Simulation summary

polar Pca2₁ HfO$_{2}$ containing La on 6.25% of cation sites together with compensating O-site vacancies on 1.56% of O sites ((001) thin film under -2% epitaxial strain, equal biaxial, one Hf$_{30}$La$_{2}$O$_{63}$ SQS supercell, single-domain, Cartesian 1 along the longest lattice vector of the polar cell, 3 along +P with fluorite as the zero of polarization) was studied in DFT (r2SCAN) (remark: not checked against measurements), where its C11 equals 420 GPa, its C22 equals 380 GPa, its C33 equals 411 GPa, its C23 equals 146 GPa, its C13 equals 135 GPa and its C12 equals 177 GPa.
Y-doped wurtzite Al$_{0.75}$Sc$_{0.25}$N with Y on 16.7% of cation sites ((0001) growth plane, +3% biaxial strain, one quasi-random Al$_{28}$Sc$_{12}$Y$_{8}$N$_{48}$ simulation cell, free of domain walls) was studied in DFT (LDA) (remark: not checked against measurements), where its C11 equals 249 GPa, its C12 equals 141 GPa, its C13 equals 132 GPa, its C33 equals 127 GPa and its C44 equals 114 GPa.
Within hybrid DFT (HSE06), wurtzite Ga0.75Sc0.25N with Gd on 16.7% of the cation sites (stress-free, one quasi-random Ga28Sc12Gd8N48 cell, single domain) (remark: not checked against measurements) is found to have a C11 of 245 GPa, a C12 of 131 GPa, a C13 of 118 GPa, a C33 of 197 GPa and a C44 of 72 GPa.
polar Pca2₁ HfO$_{2}$ containing Tb on 12.5% of cation sites together with compensating O-site vacancies on 3.12% of O sites (fully relaxed (zero stress), one Hf$_{28}$Tb$_{4}$O$_{62}$ SQS realization, single ferroelectric domain, Voigt axes 1 ∥ long lattice vector and 3 ∥ P counted from fluorite) was studied in DFT (LDA) (remark: not checked against measurements), where its C11 equals 358 GPa, its C22 equals 392 GPa, its C33 equals 393 GPa, its C23 equals 141 GPa, its C13 equals 132 GPa and its C12 equals 160 GPa.
Within DFT-PBEsol, La-doped wurtzite GaN with La on 4.17% of cation sites (zero stress, one Ga$_{46}$La$_{2}$N$_{48}$ special quasirandom structure (SQS), single-domain) (remark: not checked against measurements) is found to have a C11 of 314 GPa, a C12 of 125 GPa, a C13 of 97 GPa, a C33 of 346 GPa and a C44 of 82 GPa.
Within DFT (r2SCAN), B-doped wurtzite Al$_{0.75}$Sc$_{0.25}$N with B on 8.33% of cation sites ((0001) growth plane, +2% biaxial strain, one quasi-random Al$_{32}$Sc$_{12}$B$_{4}$N$_{48}$ simulation cell, free of domain walls) (remark: not checked against measurements) is found to have a C11 of 281 GPa, a C12 of 120 GPa, a C13 of 116 GPa, a C33 of 202 GPa and a C44 of 112 GPa.
Ca-Ge co-doped wurtzite GaN with 16.7% Ca and 16.7% Ge on the cation sites (zero stress, one Ga$_{32}$Ca$_{8}$Ge$_{8}$N$_{48}$ special quasirandom structure (SQS), single-domain) was studied in DFT-PBEsol (remark: not checked against measurements), where its C11 equals 260 GPa, its C12 equals 115 GPa, its C13 equals 95 GPa, its C33 equals 265 GPa and its C44 equals 69 GPa.
Hf$_{0.5}$Zr$_{0.5}$O$_{2}$ (Pca2₁) doped with Ge at 6.25% of the cation sublattice ((001) thin film under +1% epitaxial strain, equal biaxial, one Hf$_{15}$Zr$_{15}$Ge$_{2}$O$_{64}$ SQS supercell, single-domain, Cartesian 1 along the longest lattice vector of the polar cell, 3 along +P with fluorite as the zero of polarization) was studied in DFT (r2SCAN) (remark: not checked against measurements), where its C11 equals 210 GPa, its C22 equals 367 GPa, its C33 equals 361 GPa, its C23 equals 123 GPa, its C13 equals 54 GPa and its C12 equals 78 GPa.
Within r2SCAN+rVV10, polar orthorhombic (Pca21) ZrO2 with Gd on 6.25% of the cation sites, Sc on 6.25% of the cation sites and compensating vacancies on 3.12% of the O sites (stress-free, one quasi-random Zr28Gd2Sc2O62 cell, single domain, axis 1 the long one and 3 along the polarization as counted from fluorite) (remark: not checked against measurements; a more distorted form of the stress-free polar phase is lower) is found to have a C11 of 342 GPa, a C22 of 366 GPa, a C33 of 375 GPa, a C23 of 128 GPa, a C13 of 116 GPa and a C12 of 143 GPa.
Within r2SCAN+rVV10, polar orthorhombic (Pca21) ZrO2 with Be on 3.12% of the cation sites and compensating vacancies on 1.56% of the O sites (stress-free, one quasi-random Zr31BeO63 cell, single domain, axis 1 the long one and 3 along the polarization as counted from fluorite) (remark: not checked against measurements) is found to have a C11 of 346 GPa, a C22 of 362 GPa, a C33 of 346 GPa, a C23 of 113 GPa, a C13 of 107 GPa and a C12 of 139 GPa.
wurtzite GaN with Zn on 16.7% of the cation sites and Hf on 16.7% of the cation sites (stress-free, one quasi-random Ga32Zn8Hf8N48 cell, single domain) was studied in DFT-PBEsol (remark: not checked against measurements), where its C11 equals 283 GPa, its C12 equals 130 GPa, its C13 equals 112 GPa, its C33 equals 259 GPa and its C44 equals 73 GPa.
Within hybrid DFT (HSE06), Sr-doped wurtzite Zn$_{0.67}$Mg$_{0.33}$O with Sr on 4.17% of cation sites (zero stress, one Zn$_{30}$Mg$_{16}$Sr$_{2}$O$_{48}$ special quasirandom structure (SQS), single-domain) (remark: not checked against measurements) is found to have a C11 of 198 GPa, a C12 of 110 GPa, a C13 of 97 GPa, a C33 of 182 GPa and a C44 of 45 GPa.
polar Pca2₁ Hf$_{0.5}$Zr$_{0.5}$O$_{2}$ containing Gd on 12.5% of cation sites together with compensating O-site vacancies on 3.12% of O sites ((001) thin film under +2% epitaxial strain, equal biaxial, one Hf$_{14}$Zr$_{14}$Gd$_{4}$O$_{62}$ SQS supercell, single-domain, Cartesian 1 along the longest lattice vector of the polar cell, 3 along +P with fluorite as the zero of polarization) was studied in r2SCAN+rVV10 (remark: not checked against measurements), where its C11 equals 241 GPa, its C22 equals 335 GPa, its C33 equals 336 GPa, its C23 equals 107 GPa, its C13 equals 82 GPa and its C12 equals 77 GPa.
cation-codoped polar orthorhombic ZrO$_{2}$ containing Sc (9.38% of cation sites) and V (9.38% of cation sites) (fully relaxed (zero stress), one Zr$_{26}$Sc$_{3}$V$_{3}$O$_{64}$ SQS realization, single ferroelectric domain, Voigt axes 1 ∥ long lattice vector and 3 ∥ P counted from fluorite) was studied in hybrid DFT (HSE06) (remark: not checked against measurements), where its C11 equals 271 GPa, its C22 equals 347 GPa, its C33 equals 363 GPa, its C23 equals 122 GPa, its C13 equals 74 GPa and its C12 equals 98 GPa.
cation-codoped polar orthorhombic ZrO$_{2}$ containing Sc (6.25% of cation sites) and Mo (3.12% of cation sites) (fully relaxed (zero stress), one Zr$_{29}$Sc$_{2}$MoO$_{64}$ SQS realization, single ferroelectric domain, Voigt axes 1 ∥ long lattice vector and 3 ∥ P counted from fluorite) was studied in DFT (LDA) (remark: not checked against measurements), where its C11 equals 381 GPa, its C22 equals 382 GPa, its C33 equals 365 GPa, its C23 equals 128 GPa, its C13 equals 119 GPa and its C12 equals 154 GPa.
Within DFT (LDA), polar orthorhombic (Pca21) ZrO2 with Yb on 12.5% of the cation sites and compensating vacancies on 3.12% of the O sites (stress-free, one quasi-random Zr28Yb4O62 cell, single domain, axis 1 the long one and 3 along the polarization as counted from fluorite) (remark: not checked against measurements; the polar phase is strongly distorted; the atoms moved further after the cell was relaxed, which leaves some stress) is found to have a C11 of 317 GPa, a C22 of 404 GPa, a C33 of 377 GPa, a C23 of 144 GPa, a C13 of 99 GPa and a C12 of 155 GPa.